DFT results

1. Cs4AuSbCl10 (space group Cmmm): r2SCAN+rVV10 magnetic moment per atom 0.0 μ_B/atom
2. KPbFe2O3F3 (space group Pmc21, orthorhombic): r2SCAN+U magnetic moment per atom 0.0 μ_B/atom
3. SrAlSi (space group P-6m2, hexagonal): GGA-PBE magnetic moment per atom 0.0 μ_B/atom
4. Li10N3Br (space group P-6m2, hexagonal): r2SCAN meta-GGA magnetic moment per atom 0.0 μ_B/atom
5. NaVCl2F4 (space group C2/m, monoclinic): r2SCAN meta-GGA magnetic moment per atom 0.0 μ_B/atom
6. NaCaSb (space group F-43m, cubic): r2SCAN meta-GGA magnetic moment per atom 0.0 μ_B/atom
7. NbPSe (space group Immm, orthorhombic): r2SCAN+rVV10 magnetic moment per atom 0.0 μ_B/atom
8. Cs2Ag2Te2Cl (space group I4/mmm, tetragonal): r2SCAN meta-GGA magnetic moment per atom 0.0 μ_B/atom